Calculated properties

formula & symmetry & case & measured & method & remark & result \\
\hline
HfV$_{2}$WO$_{10}$ & #75 & - & - & r2SCAN meta-GGA & doubtful: the cell's symmetry or starting geometry may have kept it from a lower structure & onset energy of strong light absorption (abs. coeff. 10/μm) 3.354 eV \\
SnGe$_{4}$S$_{5}$ & #71 & - & - & PET-MAD-S 1.6 (machine-learned potential) & - & formation energy per atom -0.2 eV/atom \\
NpN & #186 & - & NpN (NaCl type, Fm-3m): band gap 0 eV (metallic, no gap) & DFT (PBEsol) & - & computed bandgap energy 0.0 eV \\
MgCu$_{2}$TiTe$_{4}$ & #38 & - & - & r2SCAN meta-GGA & - & energy relative to the I$\bar{4}$2m ordering 51.80 meV per atom \\
Sn$_{3}$P$_{4}$ & #215 & - & - & AM05 & - & median optical transition energy E$_{med}$ 3.333 eV \\
CaAsP2 & P-1 & - & - & DFT (PBEsol) & doubtful: it relaxed to a cell whose proportions differ from the given one's by over 8% & formation energy per atom -0.6 eV/atom \\
PtNi3S6 & R3 & - & - & RPA@r2SCAN & - & formation energy per atom -0.4 eV/atom \\
FeNi$_{7}$B$_{4}$ & #35 & shear strain of +3% between the [001] and [010] directions & - & DFT (PBEsol) & - & mean nearest-neighbour (NN) spacing 2.101 Å; shortest Ni–neighbor distance in the first coordination shell 2.091 Å; longest Ni bond length in the first coordination shell 2.700 Å \\
BaGd$_{2}$Se$_{3}$ & #164 & fixed BaLa$_{2}$Se$_{3}$ cell & - & HSE06 hybrid DFT & - & computed bandgap energy 0.0 eV \\
MgPtO3 & P6322 & - & - & GW (G₀W₀@r2SCAN) & - & computed bandgap energy 3.8 eV \\
LaCuAuGa$_{2}$ & #119 & - & - & PET-OMAD-S (machine-learned potential) & - & bulk modulus B 88 GPa \\
Hf$_{2}$Ir$_{2}$Zn & #127 & - & - & r2SCAN meta-GGA & - & N(E) within ~0.2 eV of E$_{F}$ 0.614 states/eV per atom \\
Cs2Rb2KCuSb2 & R-3m & - & - & r2SCAN meta-GGA & - & V/N 41 Å3/atom \\
RbSbV$_{2}$O$_{6}$ & #121 & - & - & DFT (PBEsol) & doubtful & V/N 11 Å3/atom \\
In$_{4}$NAsP$_{2}$ & #156 & - & - & PET-OMat-S (machine-learned potential) & - & V/N 24 Å3/atom \\
chalcopyrite AgGaS2 & I-42d & +0.8% biaxial strain in the (110) plane & unstrained AgGaS2 (I-42d): band gap 2.73 eV (direct) & GLLB-SC & - & computed bandgap energy 2.3 eV \\
Ne & Im-3m & +3% biaxial strain in the (001) plane, other dimensions held & - & r2SCAN+D3(BJ) & doubtful: two programs disagree under rVV10 & hole effective mass m$_{h}$* harmonically averaged over directions 6.176 m_0; E(ε) − E(0) 0.666 meV per atom \\
In$_{3}$PAsSb & #6 & (001) biaxial strain, ε = -2% & - & r2SCAN meta-GGA & - & a-axis lattice constant 7.443 Å; lattice constant b 4.284 Å; c 10.85 Å; ρ$_{calc}$ 5.493 g/cm^3; mean nearest-neighbour (NN) spacing 2.607 Å; shortest As–neighbor distance in the first coordination shell 2.581 Å \\
BaMnOsO$_{6}$ & #149 & (0001) biaxial strain, ε = -3% & - & HSE06 hybrid DFT & doubtful & max. atomic spin moment m$_{s}$ 2.520 μ_B \\
LaMnSbO6 & P312 & - & - & PBEsol+U & - & net spin moment 0.3 μB/atom \\
SrO$_{2}$ & #139 & external pressure of 12 GPa & - & r2SCAN meta-GGA & doubtful & hole effective mass m$_{h}$* harmonically averaged over directions 2.236 m_0 \\
1T-VSe$_{2}$ & - & external pressure of 0.5 GPa & - & AM05+SOC & - & net spin moment 0.2 μB/atom \\
Pb2InNbO6 & Fm-3m & - & - & PET-OMat-S (machine-learned potential) & - & V/N 14 Å3/atom \\
CsCrSb$_{2}$S$_{7}$ & #5 & - & - & HSE06 hybrid DFT & - & ρ$_{calc}$ 3.119 g/cm^3; mean nearest-neighbour (NN) spacing 2.460 Å; a-axis lattice constant 9.373 Å; lattice constant b 10.31 Å; c 7.240 Å; β angle of the conventional unit cell 96.67 degrees \\